GLLB-SC run on wurtzite-derived ZnSiN2 finished: computed minimum direct band gap = 5.437 eV
HSE06+D3 run on Kr (#225) finished: computed minimum direct band gap = 8.644 eV, G_VRH = 0.88 GPa, VRH-averaged elastic modulus E = 2.23 GPa, stiffness matrix element C11 = 2.28 GPa, stiffness matrix element C12 = 1.30 GPa, stiffness matrix element C44 = 1.30 GPa [measured: Kr (solid, Fm-3m): band gap 11.6 eV (single crystal)]
HSE06+D3 run on C42F28 (P-1) finished: computed minimum direct band gap = 2.063 eV
HISS run on C10H9NO2 (P21), at 1 GPa finished: computed minimum direct band gap = 4.448 eV
DFT-PBEsol run on BaRhO6I (#149), 10 GPa (remark: doubtful: two programs disagree under PBEsol) finished: computed minimum direct band gap = 1.341 eV
GW (G0W0@HSE06) run on C6H8Te4 (#1), 4 GPa finished: computed minimum direct band gap = 1.527 eV
hybrid DFT (HSE06) run on Bi2SiN2O2 (#164), constrained to the Bi2CN2O2 lattice finished: computed minimum direct band gap = 1.635 eV, hole eff. mass (directional harmonic avg.) = 0.952 m₀, optical transition energy (median) = 5.600 eV
r2SCANh run on In5AlP5Sb (#156) finished: computed minimum direct band gap = 0.218 eV